Computed values

## ZnSnN2 (zinc tin nitride) in R3m, (0001) plane strained biaxially by +2%
r²SCAN+rVV10 results
energy relative to the unstrained cell: 10.78 meV/atom
mean in-plane stress, positive in tension: 6.275 GPa

## Li2MnV3O8 in R-3m, at 2 GPa
LAK results
theoretical band gap: 0.0 eV

## BAs (boron arsenide) in P3m1
r²SCAN+rVV10 results
lowest optical phonon at the zone centre (negative if imaginary): 28.76 cm⁻¹

## Sr2RuSnO6 in C2/m
PBE results
density of states within about 0.2 eV of the Fermi level: 0.501 states/eV per atom
spin polarisation near the Fermi level: -99.88 %
largest spin moment on one atom: 1.396 μB

## CdHgSbCl in P3m1, under an applied pressure of 0.5 GPa
optB86b-vdW results
density of states within about 0.2 eV of the Fermi level: 0.231 states/eV per atom

## HfSnS4 in P-3m1
PBE+D3(BJ) results
density: 5.322 g/cm³
mean distance to the nearest neighbour: 2.561 Å
lattice constant a: 3.636 Å
lattice constant c: 11.60 Å
mean distance from the Hf site to its 6 nearest neighbours: 2.548 Å

## 1T-hafnium disulphide, [1-100]–[0001] shear strain: +2.25%
PBE+D3(BJ) results
mean distance to the nearest neighbour: 2.535 Å
shortest distance from S to its first shell of neighbours: 2.535 Å
longest distance from S to its first shell of neighbours: 2.537 Å

## PbSeO4 in C2/c
PBE results
remark: doubtful: it includes the strain energy of another functional's geometry
energy of formation: -0.9 eV per atom
lab value: PbSeO4 (P21/c): formation enthalpy = -609.2 kJ/mol (298 K)

## PtO2 (platinum(IV) oxide), 2D slab
rSCAN results
remark: without LO-TO splitting
top optical phonon: 589 cm⁻¹

## Ru2CoNi in P3m1
PBE results
energy of formation: 0.1 eV per atom

## WMo in Cmmm, (100) plane strained biaxially by +2.4%
EAM (force field) results
volume: 16 Å³ per atom

## otavite (cadmium carbonate), (10-10) plane strained biaxially by -0.75%
r2SCAN results
energy relative to the unstrained cell: 0.668 meV/atom
mean in-plane stress, positive in tension: -0.984 GPa